Simulation summary

When rhombohedral ordered Ge$_{0.2}$Si$_{0.8}$ [R-3m] is calculated with DFT-PBE, the calculated largest gap near E$_F$ is 0.612 eV and the calculated occupied-unoccupied gap is 0.612 eV. Experiment gives Ge0.2Si0.8 (alloy, amorphous) an optical gap of 1.62 eV (film, hydrogenated (a-Si1-xGex:H), glow discharge). When trigonal Cd$_5$ZnS$_6$ [P3m1] is calculated with revPBE+D3(BJ), the calculated largest gap near E$_F$ is 1.349 eV and the calculated occupied-unoccupied gap is 1.349 eV. We ran HSE06@PBE on an isolated sheet of ordered InSe$_{0.75}$S$_{0.25}$ and found that its calculated largest gap near E$_F$ is 2.530 eV and its calculated occupied-unoccupied gap is 2.530 eV. We ran AM05 on substitutional barium on the thorium site in ThCN [C2/m] (1 out of 8) (remark: doubtful: the moment doesn't fit the electron count, so bands are partly filled on this k-mesh) and found that its calculated largest gap near E$_F$ is 1.739 eV and its calculated occupied-unoccupied gap is 0.000 eV.